Computed values

Within r²SCAN+rVV10, Ca4CdSnPb (space group #166) (superlattice period 2 + 2) (remark: doubtful: it includes the strain energy of another functional's geometry) is found to have a formation energy per atom of -0.6 eV atom⁻¹. Within DFT (LDA), Sc4Cu2ZnAl (space group #166) (remark: doubtful: it includes the strain energy of another functional's geometry) is found to have a formation energy per atom of -0.3 eV atom⁻¹.